An added Al atom (bonded to 1 O at 1.82 Å, 1 C at 2.07 Å and 2 Al at 2.74 to 2.78 Å; in the electrode's outer plane) at Al on Ti's site (in the electrode's outer plane) in a stack of Ti3AlC(001)/m-HfO2(001)/Ti3AlC(001) MIM structure was studied in LAK ΔSCF on r2SCAN geometries (remark: atoms' shifts narrowly missed their lab check; one small model of the interface; the stack's own moments are left out), where its core-level Al 2p binding energy (from the Fermi level, calibrated to one measured line) equals 73.35 eV.